Simulation summary

crystal, case, theory, remark, energy relative to Ab Bc stacking [meV per unit cell], interlayer spacing between the facing atomic planes [Å], electrostatic potential step (vacuum above minus below) [mV]
parallel bilayer of BN with its upper layer shifted 1/6 of the cell's long diagonal from Ab Ab stacking, "at -2% biaxial strain, sites lettered from the bottom, anions in capitals, Ab Bc is at 1/3", r2SCAN+rVV10, not checked against measurements, 14.37, 3.423, 25.0